DFT results

orthorhombic NdYbS3 (No. 63)
functional: r2SCAN
Nd 5d orbital occupancy per atom: 1.8
Yb 5d orbital occupancy per atom: 1.9
Yb 4f orbital occupancy per atom: 13.3
occupied Yb 4f band centre relative to EF: -1.57 eV
S 3p orbital occupancy per atom: 4.7
occupied S 3p band centre relative to EF: -1.95 eV

CaYCu (I4mm)
functional: r2SCAN
Y 4d orbital occupancy per atom: 2.3
occupied Y 4d band centre relative to EF: -1.41 eV
Cu 3d orbital occupancy per atom: 9.7
occupied Cu 3d band centre relative to EF: -3.09 eV

orthorhombic CsCeAuTe3 (No. 63)
functional: r2SCAN+rVV10
Cs 5p orbital occupancy per atom: 6.0
centroid of the occupied Cs 5p PDOS (E_VBM = 0): -8.56 eV
Ce 5d orbital occupancy per atom: 2.3
Ce 4f orbital occupancy per atom: 1.1
centroid of the occupied Ce 4f PDOS (E_VBM = 0): -0.71 eV
Au 5d orbital occupancy per atom: 9.7

orthorhombic CHCuN7 (No. 19)
functional: r2SCAN+rVV10
Cu 3d orbital occupancy per atom: 9.3
centroid of the occupied Cu 3d PDOS (E_VBM = 0): -2.37 eV
C 2p orbital occupancy per atom: 2.6
centroid of the occupied C 2p PDOS (E_VBM = 0): -6.43 eV
N 2p orbital occupancy per atom: 3.3
centroid of the occupied N 2p PDOS (E_VBM = 0): -5.13 eV

tetragonal TlAg2AlSe4 (No. 82)
functional: r2SCAN+rVV10
Tl 6s orbital occupancy per atom: 1.3
centroid of the occupied Tl 6s PDOS (E_VBM = 0): -6.50 eV
Tl 6p orbital occupancy per atom: 1.5
Ag 4d orbital occupancy per atom: 9.9
centroid of the occupied Ag 4d PDOS (E_VBM = 0): -3.13 eV
Al 3p orbital occupancy per atom: 1.7

cubic YbCu4In (No. 216)
functional: r2SCAN
In 5s orbital occupancy per atom: 1.1
occupied In 5s band centre relative to EF: -6.10 eV
In 5p orbital occupancy per atom: 2.6
occupied In 5p band centre relative to EF: -2.84 eV

orthorhombic CaCu3Zn2 (No. 63)
functional: r2SCAN
Cu 3d orbital occupancy per atom: 9.8
occupied Cu 3d band centre relative to EF: -3.11 eV
Zn 3d orbital occupancy per atom: 10
occupied Zn 3d band centre relative to EF: -7.56 eV

InAl2B28 (P1)
functional: r2SCAN
In 5s orbital occupancy per atom: 1.0
occupied In 5s band centre relative to EF: -4.15 eV
In 5p orbital occupancy per atom: 1.0
occupied In 5p band centre relative to EF: -7.40 eV
Al 3p orbital occupancy per atom: 1.3
occupied Al 3p band centre relative to EF: -8.39 eV

monoclinic Zr3PSe3 (No. 11)
functional: r2SCAN
Zr 4d orbital occupancy per atom: 3.0
P 3p orbital occupancy per atom: 3.7
occupied P 3p band centre relative to EF: -4.52 eV
Se 4p orbital occupancy per atom: 4.5
occupied Se 4p band centre relative to EF: -3.74 eV

monoclinic SrLaMnN4 (No. 11)
functional: r2SCAN
N 2p orbital occupancy per atom: 4.0
centroid of the occupied N 2p PDOS (E_VBM = 0): -2.11 eV

tetragonal LaRhPdAl2 (No. 129)
functional: r2SCAN
Rh 4d orbital occupancy per atom: 8.5
occupied Rh 4d band centre relative to EF: -2.80 eV
Al 3p orbital occupancy per atom: 2.0
occupied Al 3p band centre relative to EF: -2.77 eV

tetragonal ZrPdPtZn (No. 119)
functional: r2SCAN
Zr 4d orbital occupancy per atom: 3.2
occupied Zr 4d band centre relative to EF: -3.16 eV
Pd 4d orbital occupancy per atom: 9.3
occupied Pd 4d band centre relative to EF: -3.89 eV
Pt 5d orbital occupancy per atom: 9.0
occupied Pt 5d band centre relative to EF: -4.04 eV